α-cristobalite SiO2(101) with 4.9 single silanols per nm², reaction Zr-O-H* + ZrCl4 → Zr-O-ZrCl3* + HCl (next cycle's ligand exchange; following O-H* + ZrCl4 → O-ZrCl3* + HCl and then O-ZrCl3* + H2O → O-ZrCl2(OH)* + HCl and then O-ZrCl2(OH)* + H2O → O-ZrCl(OH)2* + HCl and then O-ZrCl(OH)2* + H2O → O-Zr(OH)3* + HCl; the grafted Zr is bonded to one O and one OH of the surface), 1.63 nm² cell by HSE06-D3(BJ)//r2SCAN+rVV10 (remark: r2SCAN+rVV10 missed its lab check on barriers; a lower path may exist) → barrier height ΔE‡ referenced to the adsorbed reactant state 1.11 eV, ΔETS (vs. separated reactants) -0.83 eV, activation barrier for the reverse reaction, starting from the adsorbed products 0.04 eV, maximum rise in energy from any state to a later one on the full reaction and desorption profile 1.40 eV
β-Si3N4(0001) slab with 6.0 NH2 and 6.0 NH surface sites per nm², reaction N-H* + BF3 → N-BF2* + HF (first ligand exchange), periodic cell with a 1.50 nm² cross section by r2SCAN+rVV10 (remark: this method missed its lab check on barriers; a lower path may exist) → barrier height ΔE‡ referenced to the adsorbed reactant state 1.62 eV, ΔETS (vs. separated reactants) 0.15 eV, activation barrier for the reverse reaction, starting from the adsorbed products 0.43 eV
hydroxylated α-Al2O3(0001), with 5.1 terminal OH and 5.1 bridging OH per nm², etch step *Al + *OH + HI(g) → *Al-I + H2O(g) (HI turning OH into H2O), 1.37 nm² cell by rev-vdW-DF2//r2SCAN+rVV10 (remark: not checked against measurements; a higher saddle may lie on the way; the saddle covers only a later part of the step; the saddle may be that of another motion) → barrier height above the first point on the reaction path 0.02 eV, ΔETS vs. isolated reactants -0.78 eV, largest forward energy span between any two states of the reaction profile, including desorption 0.76 eV
amorphous Hf2Si2O5N2, reaction Hf-O + NH3 → Hf-NH2 + H-O of one molecule with one Hf-O bond, at one 1.96 Å bond picked for a low product, with the attacked Hf bonded to 6 O, and the leaving O to 2 Hf at an angle of 147° to the bond by rev-vdW-DF2 on r2SCAN+rVV10 geometries (remark: barely checked against measurements; a learned potential made the glass; other bonds change too; probably about 0.2 eV too low, to judge by coupled cluster on molecules; the search is unsure in glasses with a metal; includes the molecule's move from another atom, where it may react more easily; the attacked bond doesn't fully break) → activation barrier ΔE‡ referenced to the molecule's most stable precursor state at the bond 1.40 eV